{"formula": "trigonal O15Sr5Ta4", "sg": "No. 165", "xc": "DFT-r2SCAN", "compression modulus [GPa]": 138}
{"formula": "trigonal AlFe2Tb", "sg": "No. 164", "xc": "DFT-r2SCAN", "compression modulus [GPa]": 93}
{"formula": "monoclinic C3Cr2Hf2", "sg": "No. 12", "xc": "DFT-PBEsol", "compression modulus [GPa]": 232}
{"formula": "rhombohedral Ni2O6WZn", "sg": "No. 146", "xc": "DFT-r2SCAN", "compression modulus [GPa]": 133}
{"formula": "NiCoAs2S2", "sg": "P21", "xc": "DFT-r2SCAN", "compression modulus [GPa]": 123}
{"formula": "trigonal AlSiTe3", "sg": "No. 162", "xc": "r2SCAN+rVV10", "compression modulus [GPa]": 30}
{"formula": "La3Cu4Ga4", "sg": "Immm", "xc": "DFT-r2SCAN", "compression modulus [GPa]": 79}
{"formula": "tetragonal Cd2HgSeTe2", "sg": "No. 119", "xc": "r2SCAN+rVV10", "compression modulus [GPa]": 46}
{"formula": "orthorhombic Ga3LaO7Sr", "sg": "No. 35", "xc": "DFT-r2SCAN", "compression modulus [GPa]": 108}
{"formula": "tetragonal Mg9SrZn2", "sg": "No. 141", "xc": "DFT-r2SCAN", "compression modulus [GPa]": 40}
{"formula": "Ta4BTe8", "sg": "Pbam", "xc": "r2SCAN+rVV10", "compression modulus [GPa]": 29}
{"formula": "hexagonal CCaNi4", "sg": "No. 191", "xc": "DFT-r2SCAN", "compression modulus [GPa]": 148}
{"formula": "monoclinic BiCd2O6Sb", "sg": "No. 4", "xc": "DFT-r2SCAN", "compression modulus [GPa]": 117}
{"formula": "tetragonal HLi2Pd2", "sg": "No. 123", "xc": "r2SCAN+rVV10", "compression modulus [GPa]": 84}
{"formula": "Ba2SnS4", "sg": "P21/c", "xc": "r2SCAN+rVV10", "compression modulus [GPa]": 39}
{"formula": "Tl", "sg": "P63/mmc", "experiment": "bulk modulus = 35.9 GPa (298 K, isothermal)", "xc": "r2SCAN+rVV10", "compression modulus [GPa]": 37}
{"formula": "MnP-type IrSi", "xc": "DFT (LDA)", "compression modulus [GPa]": 239}
{"formula": "monoclinic BaGaMg3", "sg": "No. 11", "xc": "DFT-r2SCAN", "compression modulus [GPa]": 28}
{"formula": "Mg3IrO6", "sg": "R3", "xc": "DFT-r2SCAN", "compression modulus [GPa]": 157}
{"formula": "triclinic Li4O5Te", "sg": "No. 2", "xc": "DFT-r2SCAN", "compression modulus [GPa]": 83}
{"formula": "monoclinic B16TaW15", "sg": "No. 5", "xc": "DFT-r2SCAN", "compression modulus [GPa]": 356}
{"formula": "triclinic MnSn3", "sg": "No. 2", "xc": "DFT-r2SCAN", "compression modulus [GPa]": 45}
{"formula": "tetragonal Ga4Mn5Zn", "sg": "No. 123", "xc": "DFT-r2SCAN", "compression modulus [GPa]": 92}
{"formula": "cubic AsPdSb", "sg": "No. 198", "xc": "DFT-r2SCAN", "compression modulus [GPa]": 108}